Simulation summary

LaCl$_3$(10$\bar{1}$0), reaction La(HCOO)* + Cl* + HCOOH(g) → La(HCOO)2* + HCl(g) at a top La atom (originally bonded to 8 Cl), simulation cell with a 1.96 nm² cross-section parallel to the surface by RPBE//r2SCAN+rVV10 (remark: not checked against measurements) -> reaction energy of the ligand uptake step 0.15 eV
a-HfOF$_2$, reaction Hf(py)* + pyridine(g) → Hf(py)2* (py = pyridine) at a top Hf atom (originally bonded to 6 F), simulation cell with a 1.39 nm² cross-section parallel to the surface by ωB97M-V//r2SCAN+rVV10 (remark: not checked against measurements; a state may be metastable; one site of one small amorphous model) -> reaction energy of the ligand uptake step -1.89 eV
α-AlF$_3$(01$\bar{1}$2) at its sixfold-coordinated site, reaction Al* + N2H4(g) → Al(N2H4)* at a top Al atom (originally bonded to 6 F), simulation cell with a 1.92 nm² cross-section parallel to the surface by rev-vdW-DF2//r2SCAN+rVV10 (remark: not checked against measurements; a state may be metastable) -> reaction energy of the ligand uptake step -2.44 eV
β-Si$_3$N$_4$(0001) (θ_F = 6.0 nm⁻², θ_NH = 6.0 nm⁻²), reaction Si* + F* + CF3COOH(g) → Si(CF3COO)* + HF(g) at a top Si atom (originally bonded to 3 N and 1 F), simulation cell with a 1.50 nm² cross-section parallel to the surface by ωB97M-V//r2SCAN+rVV10 (remark: not checked against measurements) -> reaction energy of the ligand uptake step 0.37 eV
CrF$_3$(01$\bar{1}$2) at its fivefold site, reaction Cr(acac)2* + F* + Hacac(g) → Cr(acac)3* + HF(g) at a top Cr atom (originally bonded to 5 F), simulation cell with a 1.27 nm² cross-section parallel to the surface by r2SCAN+rVV10 (remark: not checked against measurements; a state may be metastable; crowded by its periodic images) -> reaction energy of the ligand uptake step 2.09 eV
In$_2$O$_3$(111) (bixbyite, Ia-3, fluorinated surface, 3.4 F/nm²), reaction In* + F* + Hdmae(g) → In(dmae)* + HF(g) (dmae = 2-dimethylaminoethoxide) at a top In atom (originally bonded to 3 O and 3 F), simulation cell with a 1.78 nm² cross-section parallel to the surface by rev-vdW-DF2//r2SCAN+rVV10 (remark: not checked against measurements) -> reaction energy of the ligand uptake step -0.62 eV
clean (110) facet of rutile-structured TiO$_2$, reaction Ti(Me2amd)2* + H(Me2amd)(g) → Ti(Me2amd)3* + H* (on O) (Me2amd = N,N'-dimethylacetamidinate) at a top Ti atom (originally bonded to 5 O), simulation cell with a 1.15 nm² cross-section parallel to the surface by rev-vdW-DF2//r2SCAN+rVV10 (remark: not checked against measurements; a state may be metastable; crowded by its periodic images; sensitive to the slab's thickness) -> reaction energy of the ligand uptake step 0.63 eV
β-phase ZrF$_4$(100) with a single added ZrF$_4$ unit, reaction Zr(OiPr)2* + F* + iPrOH(g) → Zr(OiPr)3* + HF(g) at the added Zr atom (originally bonded to 6 F), simulation cell with a 1.54 nm² cross-section parallel to the surface by RPBE//r2SCAN+rVV10 (remark: not checked against measurements; a state may be metastable) -> reaction energy of the ligand uptake step 0.57 eV
six-coordinated surface site of ScF$_3$(100), reaction Sc* + CO(g) → Sc(CO)* at a top Sc atom (originally bonded to 6 F), simulation cell with a 1.62 nm² cross-section parallel to the surface by ωB97M-V//r2SCAN+rVV10 (remark: not checked against measurements; a state may be metastable) -> reaction energy of the ligand uptake step -0.38 eV
CuCl$_2$(001), reaction Cu* + Cl* + H2O(g) → Cu(OH)* + HCl(g) at a top Cu atom (originally bonded to 4 Cl), simulation cell with a 1.67 nm² cross-section parallel to the surface by rev-vdW-DF2//r2SCAN+rVV10 (remark: not checked against measurements; a lower magnetic state may exist; its electronic state is in doubt) -> reaction energy of the ligand uptake step 0.49 eV
MgF$_2$(110), reaction Mg* + F* + CH3SH(g) → Mg(SCH3)* + HF(g) at a top Mg atom (originally bonded to 5 F), simulation cell with a 1.58 nm² cross-section parallel to the surface by ωB97M-V//r2SCAN+rVV10 (remark: not checked against measurements) -> reaction energy of the ligand uptake step 1.27 eV
fluorinated m-HfO$_2$($\bar{1}$11), F areal density 18.3 × 10¹⁴ cm⁻², reaction Hf* + PMe3(g) → Hf(PMe3)* at a top Hf atom (originally bonded to 6 F; already out on the surface, 6.3 Å from its lattice site), on a reconstructed surface, cell area 1.31 nm² by rev-vdW-DF2//r2SCAN+rVV10 (remark: not checked against measurements; a state may be metastable; the surface has many rebuilt forms, and lower ones may exist; the surface is metastable, as it has a lower form) -> reaction energy of the ligand uptake step -1.47 eV
bare α-Al2O3(0001), reaction AlCl3* + TMEDA(g) → AlCl3(TMEDA)* (TMEDA = tetramethylethylenediamine) at a top Al atom (originally bonded to 3 O), 1.37 nm² cell by HSE06-D3(BJ)//r2SCAN+rVV10 (remark: not checked against measurements; a state may be metastable) -> reaction energy of the ligand uptake step 0.16 eV
SrF2(111), reaction Sr* + F* + HCOOH(g) → Sr(HCOO)* + HF(g) at a top Sr atom (originally bonded to 7 F), 1.29 nm² cell by HSE06-D3(BJ)//r2SCAN+rVV10 (remark: not checked against measurements) -> reaction energy of the ligand uptake step 0.10 eV
chlorinated m-HfO$_2$($\bar{1}$11) with 9.2 Cl/nm², reaction Hf(OH)3* + Cl* + H2O(g) → Hf(OH)4* + HCl(g) at a top Hf atom (originally bonded to 4 O and 3 Cl), simulation cell with a 1.31 nm² cross-section parallel to the surface by ωB97M-V//r2SCAN+rVV10 (remark: not checked against measurements; a state may be metastable; includes the strain of a crowded layer; may include a rearrangement of the surface) -> reaction energy of the ligand uptake step 0.04 eV
LiF(100), reaction Li* + F* + Hdmae(g) → Li(dmae)* + HF(g) (dmae = 2-dimethylaminoethoxide) at a top Li atom (originally bonded to 5 F), simulation cell with a 1.18 nm² cross-section parallel to the surface by ωB97M-V//r2SCAN+rVV10 (remark: not checked against measurements) -> reaction energy of the ligand uptake step 0.64 eV
fluorinated (110) surface of rutile SnO$_2$ bearing 9.3 F atoms per nm², reaction Sn(acnac)2* + F* + Hacnac(g) → Sn(acnac)3* + HF(g) (acnac = 4-iminopent-2-en-2-olate) at a top Sn atom (originally bonded to 5 O and 1 F), simulation cell with a 1.29 nm² cross-section parallel to the surface by rev-vdW-DF2//r2SCAN+rVV10 (remark: not checked against measurements; a state may be metastable; crowded by its periodic images; sensitive to the slab's thickness) -> reaction energy of the ligand uptake step 0.80 eV
AlN(0001) at θ(F) = 0.75 ML with respect to top-layer Al, reaction Al* + F* + Si(CH3)3(OCH3)(g) → Al(OCH3)* + SiF(CH3)3(g) at a top Al atom (originally bonded to 3 N and 3 F), simulation cell with a 1.33 nm² cross-section parallel to the surface by ωB97M-V//r2SCAN+rVV10 (remark: not checked against measurements; the polar slab has an unscreened field) -> reaction energy of the ligand uptake step -0.63 eV
CuCl(110), reaction Cu* + N2H4(g) → Cu(N2H4)* at a top Cu atom (originally bonded to 3 Cl), 1.60 nm² cell by RPBE//r2SCAN+rVV10 (remark: not checked against measurements; the whole slab distorted, so it may not be the real surface) -> reaction energy of the ligand uptake step -0.46 eV
(111) face of β-PbF$_2$, reaction Pb* + F* + SiH4(g) → PbH* + SiH3F(g) at a top Pb atom (originally bonded to 7 F), simulation cell with a 1.35 nm² cross-section parallel to the surface by ωB97M-V//r2SCAN+rVV10 (remark: not checked against measurements; may include a rearrangement of the surface) -> reaction energy of the ligand uptake step 0.57 eV
FeCl2(10-14), reaction Fe(CO)* + CO(g) → Fe(CO)2* at a top Fe atom (originally bonded to 5 Cl), 1.50 nm² cell by HSE06-D3(BJ)//r2SCAN+rVV10 (remark: not checked against measurements; another spin state is close in energy) -> reaction energy of the ligand uptake step 1.04 eV
β-ZrF4(100), reaction Zr(CH3COO)3* + F* + CH3COOH(g) → Zr(CH3COO)4* + HF(g) at a top Zr atom (originally bonded to 6 F), 1.54 nm² cell by ωB97M-V//r2SCAN+rVV10 (remark: not checked against measurements; a state may be metastable) -> reaction energy of the ligand uptake step 0.77 eV
CdF2(111), reaction Cd* + TMEDA(g) → Cd(TMEDA)* (TMEDA = tetramethylethylenediamine) at a top Cd atom (originally bonded to 7 F), 1.50 nm² cell by r2SCAN+rVV10 (remark: not checked against measurements) -> reaction energy of the ligand uptake step -1.58 eV
Ga$_2$O$_3$(010) (β phase, bare surface), reaction GaCl3(CH3CN)* + CH3CN(g) → GaCl3(CH3CN)2* at a top Ga atom (originally bonded to 3 O), simulation cell with a 1.37 nm² cross-section parallel to the surface by HSE06-D3(BJ)//r2SCAN+rVV10 (remark: not checked against measurements; a state may be metastable; the surface is metastable, as it has a lower form) -> reaction energy of the ligand uptake step -0.57 eV